[optB88-vdW//rev-vdW-DF2] bond scission of adsorbed SiH₃Cl that gives SiH₃* and Cl* on molybdenum (111) (remark: not checked against measurements): ΔE_rxn (species adsorbed separately) = -1.91 eV
[ωB97M-V//r2SCAN+rVV10] amorphous SiO₂ with 4.1 OH/nm², reaction Ru(chd)(CO)3 → Ru(chd)(CO)2* + CO (Ru(chd)(CO)3 = tricarbonyl(1,3-cyclohexadiene)ruthenium) at a full inhibitor layer of trimethoxy(propyl)silane (bound by Si(nPr)(OMe)3 + H* → SiC5H13O2* + CH4O; 2.8 per nm²), less one molecule per cell,, 1.45 nm² cell (remark: not checked against measurements; one patch of a glass that a learned potential made; the slab has a lower form): energy change of reaction from isolated reactants to adsorbed products = 0.47 eV
[optB88-vdW//r2SCAN+rVV10] Ru(0001) (clean surface), reaction [C2H5S]* + HfCl4 → Cl* + [C2H5S]HfCl3 at a full inhibitor layer of ethanethiol (bound by EtSH → C2H5S* + ½ H2; 6.3 per nm²), 1.57 nm² cell (remark: not checked against measurements): ΔE, separated reactants → separated products = 0.95 eV
[rev-vdW-DF2] the reaction CH3OH* → CH2OH* + H* on Si-terminated C54-TiSi2(111) (remark: not checked against measurements): ΔE_rxn (species adsorbed separately) = 0.19 eV